Computed values

According to WC, Al2Cd2CaSe6 [P1] has a harmonic average of the effective mass of holes over crystal directions of 1.222 m0.
At the DFT (PBEsol) level, VCu2Pd [I4/mmm] shows a polycrystalline P-wave velocity of 5.495 km s⁻¹, a polycrystalline shear wave velocity of 2.733 km s⁻¹ and an elastic Debye temperature θD of 393.1 K.